Computed values

Task: estimate the r²SCAN-D4//ωB97X-D3(BJ) result for IrI(CO)$_{2}$ → IrI(CO) + CO (gas phase) (remark: not checked against measurements; includes a large, rough spin-orbit shift; a ground state's spin is unsure).
Answer: energy required to break the bond at T = 0 K 2.85 eV

Task: estimate the binary-encounter-Bethe (BEB) theory on Hartree-Fock orbitals with an ωB97M-V threshold result for gaseous Rh(Me-amd)(C2H4) (name: (N,N'-dimethylacetamidinato)(ethylene)rhodium) (remark: not checked against measurements; Hartree-Fock's electronic state may differ from DFT's).
Answer: Maxwellian EII rate coefficient at kT_e = 2 eV 1.3e-15 m³/s, Maxwellian EII rate coefficient at kT_e = 3 eV 7.5e-15 m³/s, Maxwellian EII rate coefficient at kT_e = 5 eV 3.9e-14 m³/s and Maxwellian EII rate coefficient at kT_e = 10 eV 1.8e-13 m³/s

Task: estimate the ωB97M-V/SMD//B3LYP-D4 result for the aqueous cleavage of the Si-N bond of Si(SiH3)(NH2)2-NHSiH3 (a cluster model of silicon-rich nitride) by HF (explicit solvation by 3 further H2O, 1 mol/L etchant, second pathway other than the lowest identified, proceeding associatively) (remark: this method missed its lab check; ωB97M-V's Si-N barriers are far below those from measured etch rates).
Answer: Gibbs free energy barrier at 25 °C (largest rise from the reactants or any preceding minimum) 78.0 kJ mol⁻¹

Task: estimate the hybrid DFT (HSE06) result for an interstitial O$_{2}$ molecule in 1:3:6 amorphous In-Ga-Zn oxide (ratio In:Ga:Zn) (average over void-adjacent sites, E$_{F}$ = E$_{C}$, referenced to gas-phase O$_{2}$) (remark: a learned potential made the glass; not checked against measurements, and a related check on crystals missed; without dispersion).
Answer: E$_{form}$, charge state 0 0.84 eV, E$_{form}$, charge state -1 0.08 eV and E$_{form}$, charge state -2 -0.63 eV

Q: What does HSE06 on r²SCAN geometries give for an In atom (neighbours O at 2.04, 2.10, 2.13 and 2.25 Å; nearest metal Ga at 3.07 Å; 2.04 Å from the defect) at an O vacancy (charge +1; the missing O was bonded to 2 In, 1 Ga and 1 Zn; nearest metals In at 2.0 Å, In at 2.0 Å, Ga at 2.2 Å, Zn at 2.5 Å and Zn at 3.6 Å) in amorphous In-Ga-Zn oxide (In:Ga:Zn = 1:3:2) (remark: a learned potential made the glass; this form is never the stable one in HSE06)?
A: The s contribution to the local spin moment in the PAW sphere is 0.038 electrons, the n$_{p}$↑ − n$_{p}$↓ within the atomic PAW sphere is 0.026 electrons and the on-site d spin population (PAW sphere) is 0.006 electrons.

Q: What does DFT (r2SCAN) give for hexagonal C1 Si3 Y5 (space group No. 193)?
A: The a-axis length is 8.449 Å and the lattice parameter c is 6.472 Å.

Task: estimate the RPBE + harmonic transition-state theory on rescaled r²SCAN geometries and vibrations result for He$_\text{i}$ diffusion in cubic N1 Ti1 (space group No. 225) (exposed to helium at 1 bar, assuming the solute remains dilute and no compound precipitates) (remark: not checked against measurements).
Answer: log10 permeability in atoms/(m·s) at 100 °C -63.1, log10 permeability in atoms/(m·s) at 400 °C -27.7 and log10 permeability in atoms/(m·s) at 800 °C -11.4

Q: What does DFT (PBEsol) give for wurtzite GaN with Lu on 41.7% of the cation sites (stress-free, one quasi-random Ga28Lu20N48 cell) (remark: not checked against measurements)?
A: The a-axis lattice parameter is 3.405 Å and the lattice constant c is 5.286 Å.